- B1 Ru3 Ti1 (Pm3̄m): MS1 electronic DOS in a window of about ±0.2 eV centered on the Fermi energy 0.407 states/eV per atom
- Ge4 Pb3 Si1 (Amm2): r²SCAN+rVV10+SOC electronic DOS in a window of about ±0.2 eV centered on the Fermi energy 0.119 states/eV per atom